Simulation summary

r²SCAN predicts that La2Ga6Al (space group P-3m1) has a r2SCAN work of adhesion to Mg(0001) of 1.02 J/m2, an interfacial energy with Mg(0001) (r2SCAN) of 0.44 J/m2 and a wetting ratio with the magnesium (0001) surface calculated using the r²SCAN meta-GGA of 0.832.